Computed values

| formula | method | remark | κAF at 300 K [W/m·K] | thermal diffusivity at 300 K [mm²/s] |
|---|---|---|---|---|
| amorphous Si13.1Y12Hf10.2O64.7 | r²SCAN+rVV10 | a learned potential made the glass; this method failed its lab check; its conductivities tend to be low | 0.693 | 0.316 |
| amorphous Al21.5Ca10.2P7.4O60.9 | r²SCAN+rVV10 | a learned potential made the glass; this method failed its lab check; its conductivities tend to be low | 0.955 | 0.434 |
| amorphous Hf54Nb24Zr22 oxide | r²SCAN+rVV10 | a learned potential made the glass; this method failed its lab check; its conductivities tend to be low | 0.875 | 0.353 |
| amorphous Al18.8Si13La6.5O56.7N4.9 | r²SCAN+rVV10 | a learned potential made the glass; this method failed its lab check; its conductivities tend to be low | 0.924 | 0.435 |
| amorphous antimony-selenium (31 at.% Sb and 69 at.% Se) | r²SCAN+rVV10 | a learned potential made the glass; this method failed its lab check; its conductivities tend to be low | 0.159 | 0.120 |
| amorphous Zn27.9Ga9.7Si6.6O55.8 | r²SCAN+rVV10 | a learned potential made the glass; this method failed its lab check; its conductivities tend to be low | 0.706 | 0.280 |
| amorphous Ti23.7Pb14.5O61.8 | r²SCAN+rVV10 | a learned potential made the glass; this method failed its lab check; its conductivities tend to be low | 0.671 | 0.301 |
| amorphous germanium-tellurium-sulfur (16 at.% Ge, 34 at.% Te and 50 at.% S) | r²SCAN+rVV10 | a learned potential made the glass; this method failed its lab check; its conductivities tend to be low | 0.152 | 0.121 |
| amorphous silicon-tellurium-selenium (21 at.% Si, 27 at.% Te and 52 at.% Se) | r²SCAN+rVV10 | a learned potential made the glass; this method failed its lab check; its conductivities tend to be low | 0.131 | 0.112 |
| amorphous germanium-arsenic-sulfur (18 at.% Ge, 32 at.% As and 50 at.% S) | r²SCAN+rVV10 | a learned potential made the glass; this method failed its lab check; its conductivities tend to be low | 0.183 | 0.130 |
| amorphous antimony-tellurium (42 at.% Sb and 58 at.% Te) | r²SCAN+rVV10 | a learned potential made the glass; this method failed its lab check; its conductivities tend to be low | 0.164 | 0.144 |
| amorphous C41Si39N13O7 at 2.547 g/cm³ | r²SCAN+rVV10 | a learned potential made the glass; this method failed its lab check; its conductivities tend to be low | 1.09 | 0.561 |
| amorphous Ta17.9Pb8.3Zr7O66.9 | r²SCAN+rVV10 | a learned potential made the glass; this method failed its lab check; its conductivities tend to be low | 0.601 | 0.279 |
| amorphous Sn80Zr14Zn6 oxide | r²SCAN+rVV10 | a learned potential made the glass; this method failed its lab check; its conductivities tend to be low | 0.843 | 0.342 |
| amorphous Hf15.8Ba13.4La10.3O60.5 | r²SCAN+rVV10 | a learned potential made the glass; this method failed its lab check; its conductivities tend to be low | 0.605 | 0.298 |
| amorphous arsenic-tellurium-selenium (7 at.% As, 28 at.% Te and 65 at.% Se) | r²SCAN+rVV10 | a learned potential made the glass; this method failed its lab check; its conductivities tend to be low | 0.142 | 0.113 |
| amorphous Si:H (32 at.% H, 1.842 g/cc) | r²SCAN+rVV10 | a learned potential made the glass; the alloy has partly unmixed; this method failed its lab check; its conductivities tend to be low | 0.472 | 0.300 |
| amorphous SiB2.364C4.909N0.818 (2.165 g/cc) | r²SCAN+rVV10 | a learned potential made the glass; this method failed its lab check; its conductivities tend to be low | 1.34 | 0.729 |
| amorphous gallium-tellurium-selenium (14 at.% Ga, 22 at.% Te and 64 at.% Se) | r²SCAN+rVV10 | a learned potential made the glass; this method failed its lab check; its conductivities tend to be low | 0.147 | 0.113 |
| amorphous In26.9Ge7.5Zn5.1O60.5 | r²SCAN+rVV10 | a learned potential made the glass; this method failed its lab check; its conductivities tend to be low | 0.738 | 0.297 |
| amorphous Si0.247C0.753:H (11 at.% H, 2.117 g/cc) | r²SCAN+rVV10 | a learned potential made the glass; this method failed its lab check; its conductivities tend to be low | 0.974 | 0.565 |
| amorphous germanium-tellurium-selenium (33 at.% Ge, 40 at.% Te and 27 at.% Se) | r²SCAN+rVV10 | a learned potential made the glass; this method failed its lab check; its conductivities tend to be low | 0.132 | 0.107 |
| amorphous Hf63Ti20La17 oxide | r²SCAN+rVV10 | a learned potential made the glass; this method failed its lab check; its conductivities tend to be low | 0.795 | 0.324 |
| amorphous Ta25.6Si3.5O70.9 | r²SCAN+rVV10 | a learned potential made the glass; this method failed its lab check; its conductivities tend to be low | 0.641 | 0.306 |
| amorphous Si19.5Al16.6O63.9 | r²SCAN+rVV10 | a learned potential made the glass; this method failed its lab check; its conductivities tend to be low | 0.997 | 0.508 |
| amorphous Ge11Te89 | r²SCAN+rVV10 | a learned potential made the glass; this method failed its lab check; its conductivities tend to be low | 0.137 | 0.122 |
| amorphous antimony-tellurium-selenium-sulfur (24 at.% Sb, 26 at.% Te, 22 at.% Se and 28 at.% S) | r²SCAN+rVV10 | a learned potential made the glass; this method failed its lab check; its conductivities tend to be low | 0.156 | 0.121 |
| amorphous SiN0.695 (2.867 g/cc) | r²SCAN+rVV10 | a learned potential made the glass; this method failed its lab check; its conductivities tend to be low | 1.06 | 0.522 |
| amorphous gallium-germanium-arsenic-tellurium (30 at.% Ga, 14 at.% Ge, 6 at.% As and 50 at.% Te) | r²SCAN+rVV10 | a learned potential made the glass; this method failed its lab check; its conductivities tend to be low | 0.165 | 0.128 |
| amorphous Nb20.9Ti6.2Pb4.1O68.8 | r²SCAN+rVV10 | a learned potential made the glass; this method failed its lab check; its conductivities tend to be low | 0.721 | 0.341 |
| amorphous gallium-germanium-selenium (10 at.% Ga, 25 at.% Ge and 65 at.% Se) | r²SCAN+rVV10 | a learned potential made the glass; this method failed its lab check; its conductivities tend to be low | 0.160 | 0.121 |
| amorphous Si52Sr35Al13 oxide | r²SCAN+rVV10 | a learned potential made the glass; this method failed its lab check; its conductivities tend to be low | 0.635 | 0.340 |